glassy InGaZnO4, O atom (neighbours Zn at 1.98 Å (which has 5 O), In at 2.04 Å (5 O), In at 2.14 Å (5 O)), quenched, defect-free, sample ID 1, 1 eV broadening applied, energy calibrant: measured ZnO peak; LAK with a full core hole on r²SCAN geometries (remark: not checked against measurements; a learned potential made the glass); O K-edge XAS peak cross-section (1st of 2 peaks): 0.61 Mb; O K-edge absorption cross section at the 2nd of 2 peaks: 0.97 Mb